DFT results

Formula & Space group & Method & Remark & ΔH$_{mix}$ relative to CsCl (Fm-3m) and RbCl (Fm-3m) [meV per atom] \\
\hline
ordered Cs$_{0.5}$Rb$_{0.5}$Cl & #123 & PW91 & doubtful: it includes the strain energy of another functional's geometry & 10.16 \\
ordered Cs$_{0.75}$Rb$_{0.25}$Cl & #221 & HSE & doubtful: it includes the strain energy of another functional's geometry & 8.268 \\
CsRb3Cl4 & Pm-3m & PW91 & doubtful: it includes the strain energy of another functional's geometry & 8.304 \\